First-principles data

reaction Al(N(CH3)2)2(iPr-amd)* → Al(N(CH3)2)2* + iPr-amd* on Al-terminated Ni2Al3(10-11), iPr-amd: N,N'-diisopropylacetamidinate by harmonic transition-state theory on rev-vdW-DF2 (remark: this method missed its lab check on barriers) => log10 of the forward rate constant in s⁻¹ (200 °C) -0.4, log10 of the forward rate constant in s⁻¹ (300 °C) 1.9, log10 of the forward rate constant in s⁻¹ (400 °C) 3.5, log10 of the backward rate constant in s⁻¹ (300 °C, per site at unit coverages) -5.8, log10 of the reaction probability per collision from the gas (300 °C) -0.1